Calculations on an As dopant on a Se site (next to 3 Cr and 1 In) in InCr₄CoSe₈ (indium chromium cobalt selenide) (space group #119) (1 in 16) with PBEsol yield a substitutional energy of 0.8 eV.
Calculations on Zn substituting for Ag in Hf3Mn2Ag (space group P4/mmm) (1 in 4) with r²SCAN yield a substitutional energy of -0.2 eV.